{"formula": "TlMnSbI₆", "sg": "P312", "xc": "SevenNet-0 (machine-learned potential)", "E_f [eV atom⁻¹]": -0.6}
{"formula": "Zr₈N₂O", "sg": "C2/m", "xc": "MACE-MPA-0 (machine-learned potential)", "E_f [eV atom⁻¹]": -1.2}
{"formula": "TaPt", "sg": "Cmcm", "xc": "N12", "remark": "doubtful: it includes the strain energy of another functional's geometry", "E_f [eV atom⁻¹]": -0.5}
{"formula": "Sn₂SiTe₂SeS", "sg": "Cm", "xc": "DFT-r2SCAN", "E_f [eV atom⁻¹]": -0.3}
{"formula": "Ti₂WCo₃Al₂Ge", "sg": "Pm", "xc": "DFT-PBEsol", "E_f [eV atom⁻¹]": -0.3}
{"formula": "Ni₃Pt₃Al₂", "sg": "Fmmm", "xc": "DFT-PBEsol", "E_f [eV atom⁻¹]": -0.6}
{"formula": "HgZnSeTe", "sg": "Pmn2₁", "xc": "optPBE-vdW", "remark": "doubtful: it includes the strain energy of another functional's geometry", "E_f [eV atom⁻¹]": -0.3}
{"formula": "CuIn₄AlSe₈", "sg": "P4̄2m", "xc": "DFT-r2SCAN", "E_f [eV atom⁻¹]": -0.7}
{"formula": "HfZr2Ti2N5", "sg": "Immm", "xc": "OFR2", "remark": "doubtful: it includes the strain energy of another functional's geometry", "E_f [eV atom⁻¹]": -1.9}
{"formula": "A15 Nb3Pt", "sg": "Pm-3n", "xc": "SevenNet-0 (machine-learned potential)", "E_f [eV atom⁻¹]": -0.4}
{"formula": "ordered InSe₀.₂₅S₁.₇₅", "sg": "Cm", "xc": "DFT (LDA)", "remark": "doubtful: it includes the strain energy of another functional's geometry", "E_f [eV atom⁻¹]": -0.5}
{"formula": "Hf₂Ta₂TeS₃Se₄", "sg": "Cm", "xc": "PET-MAD-S 1.6 (machine-learned potential)", "remark": "doubtful: it includes the strain energy of another functional's geometry", "E_f [eV atom⁻¹]": -1.2}